Calculated properties

When an O atom (bonded to 3 In at 2.04 to 2.08 Å) in amorphous oxide with a metal composition of In:Ga:Zn = 3:1:1 (pristine, quenched model 1) is calculated with LAK on r²SCAN geometries (remark: such values missed their lab check; a learned potential made the glass), the NQCC C_Q for ¹⁷O is 3.69 MHz.

When a Ge vacancy in rutile germanium dioxide (P42/mnm) (charge -3, spin 1/2, about C1 symmetry, nucleus: O with 3 Ge at 1.87 to 1.91 Å, 2.67 Å from the atom with the most spin) is calculated with HSE, the smallest-magnitude principal value of the ¹⁷O hyperfine tensor is 0.09 MHz, the intermediate-magnitude principal value of the ¹⁷O hyperfine tensor is -0.17 MHz, the ¹⁷O principal hyperfine coupling constant (largest in magnitude) is -10.2 MHz and the core spin-polarisation contribution to A_iso(¹⁷O) is 2.39 MHz.

When the band of the Al-O stretch of OH bonded to two Al (the lower in wavenumber of 2 such; 2 modes per cell) at the reacting site after the step O-H* + MoOCl4 → O-MoOCl3* + HCl on hydroxylated α-Al2O3(0001) slab bearing 15.3 bridging OH per square nanometer of surface (supercell cross-section 1.4 nm²) is calculated with rev-vdW-DF2 (remark: not checked against measurements; the product may have lower forms; less sure, as it couples to atoms that were held), the IR intensity per cell with the field normal to the surface is 2.7 km/mol.

We ran rev-vdW-DF2//r²SCAN+rVV10 on the removal of one surface atom as SiCl2(g) on Si(111) with a full top-site Cl termination (one Cl per top Si atom) after adsorbing 5.2 Cl per nm² (1.15 nm^2 surface supercell) (remark: not checked against measurements; a rebuilt layer, which a real surface needn't reach; an upper bound) and found that its removal energy at the easiest site found, with any ligands taken from the surface is 2.61 eV.

We ran ωB97M-V/SMD//B3LYP-D4 with no outer waters on [Ga(H2O)6]^3+ + C7H3NO4^2- = [Ga(C7H3NO4)(H2O)3]^+ + 3 H2O (aqueous) (ligand, in any protonation state: dipicolinate) (remark: this method missed its lab check; the method's mean absolute error on like measurements is 8.1 log units) and found that its log stability constant (log₁₀ K) at 25 °C is 29.9 and its standard free energy of reaction (ΔG°_r, 25 °C) is -170.5 kJ mol⁻¹.

We ran rev-vdW-DF2 on r²SCAN+rVV10 geometries on a single Ir atom on free-standing monolayer 1H-MoS2 doped with O at both S sites of one column (remark: the same calculation in r2SCAN+rVV10 missed its lab check) and found that its transition-state energy relative to the isolated atom, for passage through the sheet is 0.16 eV and its relative energy of the pass-through transition state (zero: adatom on pristine sheet) is 3.62 eV.

We ran ωB97M-V without VV10//ωB97X-D3(BJ) on gaseous TaClBr2 (name: dibromochlorotantalum) (remark: a ground state's spin is unsure) and found that its dipole moment is 0.87 D.

We ran RPBE//r²SCAN+rVV10 on the reaction OH* + BuSH → SBu* + H2O (BuSH = butanethiol) on TiN(111) with a full monolayer of O at the next-layer N lattice sites and 1/3 ML H bonded to O (simulation cell cross-section 0.93 nm²) (remark: not checked against measurements) and found that its ΔE, separated reactants → separated products is 0.94 eV.

When CsCl-type RuAl(110) with one surface Al vacancy per cell (in-plane cell area 101 Å²) is calculated with PBEsol + Boltzmann transport (remark: the same calculation in r2SCAN missed its lab check on pure metals), the 1 − p, with p the Fuchs specularity parameter (0 for specular reflection) is 0.739, the direction-averaged (ρ − ρ_bulk)·d per surface of a thick film is 8.03 μΩ cm nm, the (ρ − ρ_bulk)·d per surface of a thick film, current parallel to [001] is 3.99 μΩ cm nm, the (ρ − ρ_bulk)·d per surface of a thick film, current parallel to [1-10] is 12.09 μΩ cm nm, the cross section for diffuse scattering per defect is 32.2 Å² and the surface-defect resistivity increase times thickness, referred to the clean surface, per 1 nm⁻² of defects is 3.50 μΩ cm nm.

We ran transition-state theory on optB88-vdW//r²SCAN+rVV10 on the reaction [C2H3O2]* + Hf(NMe2)4 → NMe2* + [C2H3O2]Hf(NMe2)3* (Hf(NMe2)4 = tetrakis(dimethylamido)hafnium) at a full inhibitor layer of acetic acid (bound by AcOH → C2H3O2* + ½ H2; 6.8 per nm²), less one molecule per cell, on bare Co(0001) slab (1.47 nm² surface unit cell, gas-phase pressure of 10 Pa) (remark: not checked against measurements; an upper limit; from a constrained structure, not a true saddle; the final products' energy is unknown; the true top may be higher; with estimated vibrations) and found that its common logarithm of the net per-site reaction rate in s⁻¹ at 150 °C, competition from other reactions ignored is -18.3, its common logarithm of the net per-site reaction rate in s⁻¹ at 250 °C, competition from other reactions ignored is -15.9 and its common logarithm of the net per-site reaction rate in s⁻¹ at 350 °C, competition from other reactions ignored is -14.1.

We ran r²SCAN+rVV10 on Hf0.5Zr0.5O2 in the tetragonal P42/nmc structure with Yb replacing 18.8% of the cations, charge-balanced by vacancies on 4.69% of the O sites (fully relaxed, single Hf13Zr13Yb6O61 SQS) (remark: nearer to cubic than to tetragonal) and found that its effective coordination number of oxygen is 3.6 and its mean interatomic distance from O to its bonded neighbors is 2.170 Å.

We ran ωB97M-V//ωB97X-D3(BJ) on the gas-phase dissociation GaH2Me⁺ → GaH2 + CH3⁺ (remark: not checked against measurements) and found that its 0 K dissociation energy is 3.64 eV.